First-principles data

When the band of the torsion of OH bonded to Ga (mixed with the Ga-O stretch of OH bonded to Ga; torsion of OH2 bonded to Ga; the highest in wavenumber of 4 such; one mode per cell) on GaN(0001), with OH on three in four of the top Ga atoms and H2O on the rest (1.0 nm² cell) is calculated with r2SCAN+rVV10 (remark: the slab has an unscreened polarization field), the share of the named motion in the band is 55 %.